[DFT (r2SCAN)] Cu (Fm-3m), cleavage through a sheet of In on Cu sites in the (111) plane, 6.03 In per nm² or 1 per 3 primitive cells of the plane, neutral cell, cut between atomic planes 2.06 Å apart, with In in the crystal before cleaving: Bader charge of In = 0.41 e, shortest In-Cu distance = 2.527 Å, expansion normal to the sheet = 0.34 Å
[hybrid DFT (HSE06)] monoclinic HfO2 (P21/c), Bi on Hf's site, charge 0, spin 1/2, about C1 symmetry, nucleus: Bi with 7 O at 2.12 to 2.41 Å, part of the defect and with the most spin (remark: this charge is never the stable one; the isotropic part lacks core polarization): isotropic ²⁰⁹Bi hyperfine coupling a = 30217 MHz, axial ²⁰⁹Bi hyperfine coupling b (A∥ = a + 2b) = 26.7 MHz